| Crystal | Symmetry | System | Method | Result |
|---|---|---|---|---|
| Ba2SrIn2As4 | C2/m | - | MACE-MPA-0+D3(BJ) (machine-learned potential) | energy of formation -0.85 eV/atom |
| Ag5In2Sn2 | P-1 | (010) surface, 15.2 Å film | DFT-PBEsol | work function 4.15 eV |
| Sr2CaBN3 | P4/mmm | - | DFT-HSE06 | lattice constant a 3.704 Å; lattice constant c 8.446 Å; density 3.842 g/cm³; mean distance to the nearest neighbour 1.975 Å; shortest distance between two atoms 1.344 Å |
| MgTiPdIn | P4mm | Cd substitutional on In (Cd_{In}), substituted fraction x = 1/8 | PET-OMAD-S (machine-learned potential) | substitution energy 0.19 eV |